| compound | symmetry | system | method | remark | result |
|---|---|---|---|---|---|
| Zr<sub>4</sub>Be<sub>2</sub>Al<sub>2</sub>C<sub>7</sub> | P-3m1, No. 164 | - | r2SCAN | - | G-modulus 113 GPa; Young's modulus (Y) 284 GPa |
| (001) TiSnTe surface | P4/nmm, No. 129 | slab: large | RPBE | - | E<sub>ads</sub>(Cl) from RPBE -0.46 eV |
| MgZn5O6 | P31m | - | r2SCAN | - | theoretical band gap 1.67 eV |
| In7Ga8Al16IrO48 | P2 | - | HSE06 | - | theoretical energy gap including spin-orbit interaction 2.32 eV; ρ<sub>calc</sub> 4.96 g cm⁻³; energy relative to competing phases 111 meV/atom |
| Rb<sub>6</sub>Cu<sub>3</sub>MnTa<sub>2</sub>Se<sub>4</sub>S<sub>8</sub> | Fddd, No. 70 | - | r2SCAN | - | ρ<sub>calc</sub> 4.05 g cm⁻³ |
| In<sub>2</sub>ThN<sub>2</sub> | P3m1, No. 156 | - | HSE06 | - | theoretical band gap 0.55 eV |
| BaSc<sub>4</sub>Ti<sub>22</sub>Tc<sub>24</sub> | P4/mmm, No. 123 | - | r2SCAN | - | surface energy for the energetically favored orientation and termination 0.36 J m-2; work function of the most stable termination of the lowest-energy surface 2.48 eV |
| SnGe7Te8 | R3m | - | r2SCAN+rVV10 | - | ΔE<sub>f</sub> -0.07 eV atom⁻¹ |
| (110) Ga<sub>4</sub>Al<sub>12</sub>As<sub>15</sub>Te surface | I-43m, No. 217 | - | r2SCAN | on the GaAl3As4 side of (110), N next to Al, H to As | r2SCAN NH<sub>3</sub>* dissociation barrier 1.32 eV; r2SCAN TS energy for NH<sub>3</sub> dissociation relative to the gas-phase molecule and clean surface -0.29 eV; energy of dissociatively adsorbed NH<sub>3</sub> with adjacent fragments, using the r²SCAN functional -0.45 eV |
| gallium(II) sulfide (GaS) | C2/m, No. 12 | - | the study of doping limits (r2SCAN+rVV10, against HSE06's band edges) | - | lowest Fermi level attainable by p-type doping, referenced to the VBM -0.16 eV |
| (010) Ni<sub>2</sub>RuWRe<sub>2</sub>O<sub>11</sub>F surface | Amm2, No. 38 | - | RPBE | - | E<sub>ads</sub>(H) from RPBE -0.34 eV; DFT-RPBE OH adsorption energy -0.02 eV; E<sub>ads</sub>(H) − E<sub>ads</sub>(OH) (RPBE) -0.32 eV |
| Co<sub>4</sub>Ni<sub>5</sub>Al | Cmmm, No. 65 | - | r2SCAN | - | majority-minus-minority spin polarisation of the current 58 %; lowest plasma frequency ω<sub>p</sub> along any direction 4.20 eV; largest plasma energy ħω_p along any direction 5.12 eV; ρ × λ 10.8 10⁻¹⁶ Ω m²; ρλ along the best axis 9.0 10⁻¹⁶ Ω m²; ρ<sub>0λ</sub> along the worst transport axis 16.9 10⁻¹⁶ Ω m² |
| Sn2GeO6 | Pbcn | - | r2SCAN | - | mean atomic volume 10.9 Å^3/atom |
| ZrIr<sub>2</sub>Pt | P4/mmm, No. 123 | - | r2SCAN | - | theoretical band gap 0.00 eV |
| Zr<sub>3</sub>TaC<sub>4</sub> | Pm-3m, No. 221 | - | r2SCAN | - | weighted surface energy of the Wulff shape 1.64 J m-2; fraction of the Wulff shape covered by the predominant {hkl} family 100 %; flatness of the Wulff construction 1; elongation of the Wulff polyhedron 1; sphericity Ψ of the equilibrium particle shape 0.81; E<sub>f</sub> of a 5 nm nanoparticle -0.744 eV atom⁻¹ |
| (11-26) calcite lutetium borate surface | R-3c, No. 167 | - | r2SCAN | - | surface energy 1.10 J m-2 |
| CuHf2N3 | R-3m | - | r2SCAN | - | ρ<sub>calc</sub> 9.94 g cm⁻³; energy relative to competing phases 34 meV/atom; crystal binding energy relative to isolated atoms 6.59 eV atom⁻¹ |
| (21-3) Sc<sub>13</sub>Ru<sub>7</sub>IrPt<sub>6</sub>Si surface | P1, No. 1 | - | r2SCAN | - | surface energy 1.91 J m-2 |
| RbSc<sub>4</sub>Zr<sub>3</sub>N<sub>8</sub> | R-3m, No. 166 | - | r2SCAN | - | ρ<sub>calc</sub> 5.31 g cm⁻³; energy relative to competing phases 18 meV/atom; crystal binding energy relative to isolated atoms 6.41 eV atom⁻¹; N(E<sub>F</sub>) 0.08 per eV per atom |
| Li<sub>5</sub>GaAs<sub>2</sub>S | I-4m2, No. 119 | - | G0W0 from r2SCAN (with r2SCAN's spin-orbit coupling added) | - | theoretical G0W0+SOC direct band gap 2.12 eV; theoretical G₀W₀+SOC gap difference E<sub>g</sub>(direct) − E<sub>g</sub>(fundamental) 0.00 eV |
| BiInF6 | R-3 | (01-12) surface | r2SCAN+rVV10 | - | surface energy 0.33 J m-2 |
| Ba<sub>3</sub>Ca<sub>2</sub>Si<sub>2</sub>N<sub>6</sub> | C2/c, No. 15 | - | HSE06 | - | theoretical smallest direct gap 2.77 eV; theoretical energy gap including spin-orbit interaction 2.63 eV |
| (100) Ca<sub>2</sub>InThTe<sub>4</sub> surface | I4/mmm, No. 139 | - | r2SCAN | on (100), C next to Th, H to Ca and Th | energy of dissociatively adsorbed CH<sub>4</sub> with adjacent fragments, using the r²SCAN functional -0.63 eV |
| In2Cr3O12 | P21/c | (100) surface, no spin | r2SCAN | - | surface energy 0.58 J m-2 |